{"compound": "amorphous SiO₂ surface carrying 4.1 × 10¹⁴ OH/cm²", "system": "band of the bend of OH bonded to Si (the higher in wavenumber of 2 such; 2 modes per cell) at the reacting site before the step O-H* + O-MoCl4* → (O)2MoCl3* + HCl (earlier: MoCl5 binds at O-H and loses Cl as HCl), simulation cell of 1.5 nm²", "method": "PBEsol", "remark": "not checked against measurements; one small patch, and a learned potential made the glass", "IR intensity per cell with the field normal to the surface [km/mol]": 22}